crystal  case  method  remark  spin-up RA product [fΩ m²]  specific resistance, ↓ spin channel only [fΩ m²]
Ru solute at the Σ13(510)[001] symmetric tilt grain boundary of fcc Cu  dopant on Cu site, 1.02 dopant atoms/nm²  LDA + Landauer transport  the same calculation in r2SCAN missed its lab check on pure metals' clean boundaries; what a magnetic solute adds depends strongly on the functional; the functionals differ on the solute's moment; may not be converged; its magnetic state is unsure  0.521  0.521
Ni solute at the fcc Rh Σ5 (001) twist boundary  dopant on Rh site, 1.38 dopant atoms/nm²  LDA + Landauer transport  the same calculation in r2SCAN missed its lab check on pure metals' clean boundaries; what a magnetic solute adds depends strongly on the functional; the functionals differ on the solute's moment; may not be converged; its magnetic state is unsure  0.875  0.875